According to DFT-PBE, the (100) face of Co-Cu-Al compound CoCuAl [I4mm, no. 107] (thickness t = 5.7 Å) has a mean distance to the nearest neighbour of 2.435 Å, a distance between the film's outermost nuclei of 4.176 Å and a shortest distance between two atoms of 2.404 Å.

At the DFT-HSE06 level, the (110) face of ordered Na0.5Li0.5Cl [P4/mmm, no. 123] (thickness t = 8.1 Å) shows an electron affinity of 1.2 eV.

According to rSCAN, a Si-on-B substitution in Al2GaBAs4 [Pm, no. 6] (1/4 substitution) (remark: doubtful: the moment doesn't fit the electron count, so bands are partly filled on this k-mesh) has a calculated gap between filled and empty levels of 0.000 eV.

According to DFT-PBE, the (100) surface of orthorhombic TiNiSi [Pnma] (12.3 Å film) has a work function of 4.7 eV.

According to rev-vdW-DF2, the (100) face of Ru-Rh compound Ru5Rh2 [C2/m, no. 12] (thickness t = 8.8 Å) has a work function of 5.1 eV.

At the DFT (LDA) level, the (110) face of zinc-blende ZnS [F-43m, no. 216] (thickness t = 15.1 Å) shows a calculated smallest direct gap of 2.182 eV. Measurements on bulk ZnS (zinc blende, F-43m) find a band gap of 3.68 eV (direct, bulk).

According to PET-OMat-S+D3(BJ) (machine-learned potential), SnMg3Si2N6 [P31m, no. 157] has a shear modulus (Hill average) of 74.48 GPa, a Young's modulus (Hill average) of 191.0 GPa, a highest zone-centre vibration of the computed cell of 1000 cm⁻¹, an energy of mixing from MgSnN2 and MgSiN2 in the P3m1 structure of -42.02 meV/atom, a Poisson's ratio (Hill average) of 0.282 and a longitudinal speed of sound in a polycrystal of 7.905 km/s.

At the GLLB-SC level, a neutral Te vacancy in ordered ZnSe0.5Te0.5 [P3m1, no. 156] (supercell size: 36 atoms) shows a calculated widest gap near the Fermi level of 1.464 eV and a calculated gap between filled and empty levels of 1.464 eV. Measurements on undoped ZnSe0.5Te0.5 (alloy, F-43m) find a band gap of 2.3 eV.

According to PET-OMAD-S (machine-learned potential), the (100) face of ordered PtGe0.5Si0.5 [Pmn21, no. 31] (thickness t = 3.7 Å) has a surface energy of 1.2 J/m2.

According to DFT (LDA), a Cu-on-Ni substitution in Fe-Pt-Ni compound FePt2Ni [P4/mmm, no. 123] (1/8 substitution) (remark: not the ground state) has a density of states within about 0.4 eV of the Fermi level of 1.016 states/eV per atom, a spin polarisation near the Fermi level of -40.70 %, a net spin moment of the cell of 35.52 μB and a largest spin moment on one atom of 3.018 μB.

According to DFT-r2SCAN, an atomically thin sheet of BiSnSbTe4 [C2/m, no. 12] (number of layers: 1) (remark: doubtful) has an ionization potential of 5.0 eV.

According to DFT-PBEsol, the (100) surface of CoAg2Cu [Ama2] (8.6 Å film) has a mean distance to the nearest neighbour of 2.505 Å, a distance between the film's outermost nuclei of 6.887 Å and a shortest distance between two atoms of 2.246 Å.

At the SevenNet-l3i5 (machine-learned potential) level, an atomically thin sheet of ZrTiPTe2 [C2/m, no. 12] (number of layers: 1) (remark: doubtful: it includes the strain energy of another functional's geometry) shows a formation energy of -1.0 eV/atom.

According to DFT-r2SCAN, the (10-10) face of zirconium titanium nitride ZrTi2N3 [P-3m1, no. 164] (thickness t = 10.6 Å) has a surface energy of 2.7 J/m2.

At the DFT-HSE06 level, the (11-20) surface of In2AlAs2Sb [P3m1] (6.5 Å film) shows a calculated smallest direct gap of 1.080 eV.

At the DFT-PBEsol level, a neutral vanadium-on-Hf antisite in hafnium titanium vanadium oxide Hf2TiVO8 [P2/m, no. 10] (supercell size: 24 atoms) shows a mean outward shift of the defect site's first shell of neighbours of -0.118 Å and a largest shift of a host atom of 0.143 Å.